Computed values

1. calciotantite (Ta4CaO11), Ca interstitial migration, ion charge: 2, path: the easiest: r2SCAN on a learned potential's paths migration energy barrier 1.74 eV
2. wurtzite ZnO, nearest-neighbor Ag_Zn–V_Zn pair: PBE0 complex binding energy for (Ag_Zn-V_Zn)⁺ from Ag_Zn⁰ + V_Zn⁺ (energy released on pairing) 0.49 eV, complex binding energy for (Ag_Zn-V_Zn)⁰ from Ag_Zn⁰ + V_Zn⁰ (energy released on pairing) 0.62 eV, complex binding energy for (Ag_Zn-V_Zn)⁻ from Ag_Zn⁰ + V_Zn⁻ (energy released on pairing) 0.65 eV, complex binding energy for (Ag_Zn-V_Zn)²⁻ from Ag_Zn⁰ + V_Zn²⁻ (energy released on pairing) 0.56 eV, complex binding energy for (Ag_Zn-V_Zn)³⁻ from Ag_Zn⁻ + V_Zn²⁻ (energy released on pairing) -0.67 eV